DFT results

Ni$_9$SiSb$_2$ (space group P4/mmm), $\mathrm{V_{Si}}^{×}$ center, supercell size: 48 atoms, reference: pure elements by SG4 (remark: doubtful: it includes the strain energy of another functional's geometry) => defect formation enthalpy ΔH$_f$ 3.46 eV
Ti$_2$TaAl$_3$ intermetallic (space group Cmmm), (010) facet, 5.9 Å thick film by DFT-r2SCAN => mean nearest-neighbour distance 2.795 Å, film thickness measured between the outermost atomic centers 3.960 Å, shortest interatomic distance 2.781 Å
RbNbAsO5Cl (space group P4/nmm), neutral Rb vacancy, 36-atom cell by DFT-PBEsol => total spin moment per cell 1 μ_B, maximum local spin moment 0.171 μ_B
NaPdPS$_4$ (space group Fmmm), $\mathrm{Pd_{i}}^{×}$ center, supercell size: 28 atoms, reference: pure elements by DFT (LDA) (remark: doubtful: it includes the strain energy of another functional's geometry) => defect formation enthalpy ΔH$_f$ 0.97 eV